Q: What does transition-state theory on r2SCAN+rVV10 (no better than guessing on published processes) give for the initial uptake of bis(ethylcyclopentadienyl)ruthenium after the inhibitor acetylacetone (enol) (100 Pa; a full layer wherever it stays) on bare Ru(0001) versus hydroxylated monoclinic ZrO2(-111), with 4.5 bridging OH per nm² (precursor at 10 Pa) (remark: this method missed its lab check on sticking probabilities; first steps on ideal surfaces, not a film's selectivity; this approach missed its lab check on selectivity; uptake on Ru(0001) is rough; uptake on ZrO2 may be too low)?
A: The base-10 logarithm of the uptake rate on Ru(0001) relative to ZrO2 at 150 °C is 59.5, the base-10 logarithm of the uptake rate on Ru(0001) relative to ZrO2 at 250 °C is 48.1 and the base-10 logarithm of the uptake rate on Ru(0001) relative to ZrO2 at 350 °C is 40.5.